LaPtZn [P-6m2] by OFR2 => E_f -0.90 eV atom⁻¹
CuPb2P3 [Imm2] by r2SCAN => E_f 0.10 eV atom⁻¹